Within r²SCAN, ErBi2O4Cl (space group P4/mmm) is found to have a bulk over shear modulus of 1.86, a longitudinal sound speed of 3.98 km/s, a transverse sound speed of 2.23 km/s, a mean sound speed of 2.48 km/s, a Debye temperature of 290 K and a minimum lattice thermal conductivity of 0.72 W/(m K). Within r²SCAN, RbKReH9 (space group Pnma) is found to have a nearest neighbours (Re–H) of 1.67 Å, a nearest neighbours (Rb–H) of 2.76 Å and a nearest neighbours (K–H) of 2.80 Å. Li2AgCaF8 (space group C2/m) was studied in r²SCAN, where its nearest neighbours (Li–F) equals 1.88 Å, its nearest neighbours (Ag–F) equals 1.89 Å and its nearest neighbours (Ca–F) equals 2.18 Å. Ba2CuHfS5 (space group Cmc21) was studied in r2SCAN+rVV10, where its band centre from the Fermi level (filled shells, S 3p) equals -2.42 eV. Within r2SCAN+rVV10, CsCuZnS2 (space group Cmme) is found to have a volume of 24.0 Å³ per atom. Pd4AuSe8 (space group F-43m) was studied in r²SCAN, where its wavelength (dip in reflectance) equals 460 nm and its reflectance (dip in reflectance) equals 48 %. Within r2SCAN+rVV10, Sr4Pt (space group Cmce) is found to have a reflectance (450 nm) of 53 %, a reflectance (550 nm) of 63 %, a reflectance (633 nm) of 63 % and a reflectance (650 nm) of 64 %. Within r2SCAN+SOC, D03 Fe3Ga (space group Fm-3m) is found to have a spin magnetisation of 1.85 T. ScNpTiO6 (space group P4_2nm) was studied in r²SCAN, where its volume equals 12.4 Å³ per atom. Within r²SCAN, Ca2MgPd4Ga3 (space group P-4m2) is found to have a resistivity times mean free path along worst axis of 20.3 ×10⁻¹⁶ Ω m². K2MnZr2Se6 (space group C2/m) was studied in r2SCAN+rVV10, where its largest spin moment within a sphere equals 4.41 μB. Rb3LaSb2O8 (space group P-3m1) was studied in HSE06, where its calculated band gap equals 4.64 eV.